Simulation summary

Task: estimate the rev-vdW-DF2 result for Sn3PtS6Se2 in C2/m.
Answer: mean atomic volume 22.5 Å3/atom